## monoclinic (P21/c) Hf0.5Zr0.5O2 with Ge on 6.25% of the cation sites, clamped to the polar phase's (001) plane at -1% biaxial strain, in its own lowest orientation, one quasi-random Hf15Zr15Ge2O64 cell
r2SCAN+rVV10 results
effective coordination number of O: 3.3
mean bond length of O: 2.108 Å

## Ru (P63/mmc), Pd on Ru's site
PBEsol + defect scattering theory results
residual resistivity in the dilute limit (averaged over directions): 2.14 μΩ cm per at.%

## gas-phase dissociative ionization e⁻ + FeCpCl(CO)2 → FeCl(CO)2 + Cp⁺ + 2 e⁻
PBE0-D3(BJ)//ωB97X-D3(BJ) results
remark: not checked against measurements; a ground state's spin is unsure
thermochemical threshold energy at 0 K: 10.72 eV

## rock salt Al0.67Sc0.33N with O on 12.5% of the anion sites and compensating vacancies on 4.17% of the cation sites, stress-free, one quasi-random Al30Sc16N42O6 cell
LDA results
remark: the same calculation in r2SCAN+rVV10 missed its lab check
energy relative to the wurtzite phase: -5.3 meV per formula unit

## diamond cubic Si (Fd-3m), interstitial Cu, net spin 0 μB at charge +1 and 1 μB at charge 0
HISS results
remark: depends on the cell's size; such values missed their lab check
relaxation energy (charge +1, from the geometry of charge 0): 0.01 eV
Huang Rhys factor (charge +1, from the geometry of charge 0): 0.23
effective phonon energy (charge +1, along the +1/0 configuration coordinate): 38 meV
relaxation energy (charge 0, from the geometry of charge +1): 0.01 eV
Huang Rhys factor (charge 0, from the geometry of charge +1): 0.22
effective phonon energy (charge 0, along the +1/0 configuration coordinate): 37 meV

## Y-substituted wurtzite Ga0.75Sc0.25N (8.33% cation-site substitution), stress-free, Ga32Sc12Y4N48 SQS supercell, one configuration
r²SCAN results
remark: the same calculation in r2SCAN+rVV10 missed its lab check
optical permittivity perpendicular to c: 5.82
optical permittivity along c: 5.94

## amorphous In-Ga-Zn oxide (In:Ga:Zn = 5:1:3), In atom (neighbours O at 2.13, 2.18, 2.19, 2.20 and 2.60 Å; nearest metal Zn at 3.06 Å; 2.04 Å from the defect) with the most spin in its sphere at an O vacancy holding one H (charge 0; as H on metal; the missing O was bonded to 2 In, 1 Ga and 1 Zn; nearest metals In at 2.0 Å, In at 2.0 Å, In at 2.6 Å, In at 3.3 Å and Ga at 3.5 Å)
LAK on r2SCAN geometries results
remark: not checked against measurements; a learned potential made the glass; the structure isn't a minimum in HSE06; it may ionize in a larger cell; the isotropic part lacks core polarization; this form is never the stable one in HSE06
isotropic ¹¹⁵In hyperfine coupling: 2840 MHz
principal ¹¹⁵In hyperfine value (smallest in size): 2783 MHz
principal ¹¹⁵In hyperfine value (middle in size): 2787 MHz
principal ¹¹⁵In hyperfine value (largest in size): 2949 MHz

## reaction of adsorbed cyclo[CH(O)CH2CHCHCHCH2CH2CH] with adsorbed O to adsorbed cyclo[CH(O)CH2CHCHCHCHCH2CH] and OH on Cu(111)
harmonic transition-state theory on optB88-vdW//rev-vdW-DF2 results
remark: the same calculation in rev-vdW-DF2 missed its lab check on barriers
log10 of the forward rate constant in s⁻¹ (200 °C, per site at unit coverages): 8.1
log10 of the forward rate constant in s⁻¹ (300 °C, per site at unit coverages): 9.0
log10 of the forward rate constant in s⁻¹ (400 °C, per site at unit coverages): 9.6
log10 of the backward rate constant in s⁻¹ (300 °C, per site at unit coverages): 4.6

## amorphous InGaZnO4, O atom (bonded to 1 Ga and 3 Zn; 3.23 Å from the defect) at an O vacancy holding one H (charge +1; as H on metal; the missing O was bonded to 2 In, 1 Ga and 1 Zn; nearest metals In at 2.0 Å, Zn at 2.1 Å, Ga at 2.2 Å, In at 2.8 Å and Zn at 3.2 Å)
r²SCAN results
remark: such values missed their lab check; a learned potential made the glass
quadrupole coupling C_Q of ¹⁷O: 4.55 MHz
field-gradient asymmetry η: 0.57

## reaction MoBr4(g) + SiH4(g) → Mo(SiH3)Br3(g) + HBr(g)
transition-state theory with Eckart tunneling on ωB97M-V//ωB97X-D3(BJ) results
remark: not checked against measurements
log10 of the rate constant in cm³ molecule⁻¹ s⁻¹ (100 °C, high-pressure limit): -31.0
log10 of the rate constant in cm³ molecule⁻¹ s⁻¹ (200 °C, high-pressure limit): -27.0
log10 of the rate constant in cm³ molecule⁻¹ s⁻¹ (300 °C, high-pressure limit): -24.4
log10 of the rate constant in cm³ molecule⁻¹ s⁻¹ (400 °C, high-pressure limit): -22.4

## hexafluorobutadiene adsorbed on 4H-SiC(0001), with one OH on each top Si atom, adsorbed as the whole molecule, 1.02 per square nanometre
RPBE-D3//r2SCAN+rVV10 results
remark: not checked against measurements; an idealized termination
adsorption energy (negative if bound): -0.30 eV

## the gas-phase dissociation TaMe4⁺ → TaMe3 + CH3⁺
ωB97M-V//ωB97X-D3(BJ) results
remark: not checked against measurements; a ground state's spin is unsure; spin-contaminated
dissociation energy at 0 K: 7.09 eV

## reduction half-reaction [Ni(OH)2(H2O)4]⁺ + H⁺ + e⁻ ⇌ [Ni(OH)(H2O)5]⁺ in aqueous solution
PBE0-D3(BJ)/SMD//B3LYP-D4 with no outer waters results
remark: the same calculation in ωB97M-V/SMD missed its lab check; the method's mean absolute error on like measurements is 0.38 V
standard reduction potential vs SHE: 2.29 V

## hydrogenated amorphous silicon carbonitride (SiCN:H) with 21% H (modelled as Si46N32C26H28), one NH3 molecule, at one cell's bottleneck, in a ring of 11 Si, 5 C and 6 N atoms, centred 1.79 Å from the nearest atom of the undisturbed glass, closest contact H to N 1.85 Å, at the transition state
r2SCAN+rVV10 results
remark: the glass is a bond-switching model; for the intact gas, which may also react with the glass
harmonic wavenumber of the guest with the glass held still (7th highest mode): 430 cm-1
harmonic wavenumber of the guest with the glass held still (8th highest mode): 390 cm-1
harmonic wavenumber of the guest with the glass held still (9th highest mode): 320 cm-1
harmonic wavenumber of the guest with the glass held still (10th highest mode): 250 cm-1
harmonic wavenumber of the guest with the glass held still (11th highest mode): 140 cm-1

## ordered Hf0.5Zr0.5O2 (No. 7), lanthanum incorporated on the hafnium sublattice (La_Hf), polar orthorhombic phase, Hf and Zr in alternate (001) planes, charge 0, spin 1/2, about C1 symmetry, nucleus: O with 2 Hf at 2.05 to 2.13 Å and 1 Zr at 2.17 Å, 2.7 Å from the atom with the most spin
HSE06 results
remark: a lower, rearranged state exists; the defect's images may have set the spin's place
isotropic ¹⁷O hyperfine coupling a: -5.72 MHz
axial ¹⁷O hyperfine coupling b (A∥ = a + 2b): -6.16 MHz
quadrupole coupling eQVzz/h of ¹⁷O: 1.10 MHz
field-gradient asymmetry η: 0.61
net spin on the atom (in its Voronoi cell): 0.034 electrons
net s spin on the atom (in its PAW sphere): 0.001 electrons

## bare Ir(111), C atom (in C14H17Ru; bonded to 3 H and C; 4.9 Å above the adsorbate-free surface's top heavy atom) of reacted Ru(EtCp)2 (split into C14H17Ru (on Ir) and H (on Ir)), coverage 0.98 per nm²
r2SCAN ΔSCF on r2SCAN+rVV10 geometries results
remark: not checked against measurements; other products may be lower
initial-state part of the C 1s shift (relative to C bonded to 3 H and C in gaseous Ru(EtCp)2, after adding the adsorbate-free surface's work function): 1.96 eV

## aqueous reaction with reactants HCl and Si2H6 and products SiH3Cl and SiH4, 1 M in pure H2O, no dissociation, no explicit solvent waters
PBE0-D3(BJ)/SMD//B3LYP-D4 results
remark: checked against only a few measurements
Gibbs energy of reaction at 25 °C: -73.9 kJ/mol

## a-SiO2 with a surface OH coverage of 4.1 per nm², reaction [C4H7O2]* + Hf(NMe2)4 → NMe2* + [C4H7O2]Hf(NMe2)3 (Hf(NMe2)4 = tetrakis(dimethylamido)hafnium) at a full inhibitor layer of butanoic acid (bound by nPrCOOH + OH* → C4H7O2* + H2O; 3.4 per nm²), simulation cell cross-section 1.45 nm²
ωB97M-V//r2SCAN+rVV10 results
remark: not checked against measurements; one patch of a glass that a learned potential made; the separated products may be too high; the slab has a lower form
reaction energy (from the separated reactants to the separated products): -0.34 eV

## amorphous InGaZnO4 capped with amorphous Al2O3, O atom (bonded to 3 Al at 1.74 to 1.90 Å; 2.5 Å from the defect's centre; 5.1 Å into the amorphous Al2O3 from the interface) at an O vacancy (charge 0; 5.1 Å into the amorphous Al2O3 from the interface) in a stack
HSE06 ΔSCF results
remark: atoms' shifts narrowly missed their lab check; one small model of the interface
core-level O 1s binding-energy shift (relative to the same atom without the defect): 0.07 eV

## HfO2 (No. 14), baddeleyite, a < b < c, β = 100°, (100) biaxial loading, εxx = εyy > 0, σzz = 0 with z normal to the plane
r²SCAN results
stiffness of the softest long-wavelength acoustic wave (at 4.8% biaxial strain): 36.4 GPa

## zinc-blende Ge0.5Si0.5 (No. 216), iron interstitial (Fe_i), ordered structure, neutral charge state, 2 unpaired electrons, defect concentration 1×10²⁰ cm⁻³
r2SCAN + T-matrix and Boltzmann transport results
remark: this method missed its lab check; leaves out scattering by the defect's spin or reorientation; the real, disordered material conducts heat much less well
mean phonon-defect scattering rate from the force-constant change alone (0.5 THz): 0.0011 ns⁻¹
mean phonon-defect scattering rate from the force-constant change alone (1 THz): 0.021 ns⁻¹
mean phonon-defect scattering rate from the force-constant change alone (1.5 THz): 0.16 ns⁻¹
mean phonon-defect scattering rate from the force-constant change alone (2 THz): 1.1 ns⁻¹
mean phonon-defect scattering rate from the force-constant change alone (3 THz): 24 ns⁻¹
mean phonon-defect scattering rate from the force-constant change alone (4 THz): 22 ns⁻¹

## AlSb, hydrogen interstitial (H_i), -1 charge state, 1 × 10²⁰ defects per cm³, excluding phonon scattering by free carriers
r2SCAN + T-matrix and Boltzmann transport results
remark: this method missed its lab check on dopants that give free carriers; the defect's scattering is probably a little low
lattice thermal conductivity at 200 K: 37.6 W/(m K)
lattice thermal conductivity at 400 K: 21.8 W/(m K)
lattice thermal conductivity at 600 K: 15.6 W/(m K)

## Ge (Fd-3m) substitutionally doped with 1.4×10²¹ cm⁻³ Ga (3.12 at.%), periodically doped with neutral impurities, r2SCAN cell parameters from before doping, excluding SOC, CB edge read at the L point
TASK on r2SCAN geometries results
remark: the same calculation in HSE06 missed its lab check
rise of the absorption edge (undoped host with as many holes in rigid bands): 0.974 eV
optical effective mass (undoped host with as many holes in rigid bands): 0.297 m_e
unscreened plasma energy (undoped host with as many holes in rigid bands): 2.52 eV

## bare C54-TiSi2(001), C atom (in C8H24N4Ta; bonded to 3 H and N, and to Ti of the surface) of reacted Ta(NMe2)5 (split into C8H24N4Ta (on Si and Ti) and C2H6N (on Ti)), coverage 0.64 per nm²
PBEsol ΔSCF on r2SCAN+rVV10 geometries results
remark: not checked against measurements; the thin slab distorts; the surface is metastable, as it has a lower form; other products may be lower
core-level C 1s binding-energy shift (relative to C bonded to 3 H and N in gaseous Ta(NMe2)5, after adding the adsorbate-free surface's work function): -0.84 eV